First-principles data

Crystal  Space group  System  Functional  Surface formation energy [J m⁻²]
Ti5NbN6  C2/m  (100) surface, 4.5 Å film  GGA-PBEsol  3.0
InGaTe2  R-3m  (11-20) surface, 4.2 Å film  PET-OMat-S (machine-learned potential)  0.0